With transition-state theory on optB88-vdW//r2SCAN+rVV10, we obtain for the reaction [C2H3O2]* + Ti(NMe2)4 → NMe2* + [C2H3O2]Ti(NMe2)3 (Ti(NMe2)4 = tetrakis(dimethylamido)titanium) at a full inhibitor layer of acetic acid (bound by AcOH + OH* → C2H3O2* + H2O; 3.4 per nm²) on non-crystalline SiO2 with 4.1 surface OH groups per square nanometer (1.45 nm² surface unit cell, gas-phase pressure of 10 Pa) (remark: not checked against measurements; from a constrained structure, not a true saddle; one patch of a glass that a learned potential made; the separated products may be too high; the slab has a lower form; with estimated vibrations) a log10 of the net turnover frequency in s⁻¹ at 150 °C, neglecting competing reactions of -4.9, a log10 of the net turnover frequency in s⁻¹ at 250 °C, neglecting competing reactions of -5.2 and a log10 of the net turnover frequency in s⁻¹ at 350 °C, neglecting competing reactions of -5.4.